palladium ruthenium telluride PdRuTe4 in P21/c, (101)-oriented surface by r2SCAN+rVV10 -> work function φ 4.9 eV
protactinium tantalum carbide PaTaC2 in Pnma, (102)-oriented surface by r²SCAN -> work function φ 2.8 eV